1. TiN(111) capped by a complete NH layer occupying the next N layer's sites, reaction N-H* + Ti(OiPr)4 → N-Ti(OiPr)3* + iPrOH (first ligand exchange), 0.93 nm² cell: r²SCAN+rVV10 Ti–N distance for the bond formed in the reaction, in the product 2.25 Å
2. clean 4H-SiC(11-20), etch step Cl2(g) → 2 Cl (each on 1 Si) (Cl2 breaking its Cl-Cl bond), 1.07 nm² cell: HSE06-D3(BJ)//r²SCAN+rVV10 (remark: not checked against measurements; the path was followed in a higher electronic state) reaction energy ΔE_r from the isolated reactants to the product -4.27 eV